First-principles data

formula  functional  remark  Ea from the adsorbed reactant [eV]
carbon-depositing step CH₂C* → CH₂* + C* on the (111) face of rhodium  rev-vdW-DF2  this method missed its lab check  1.56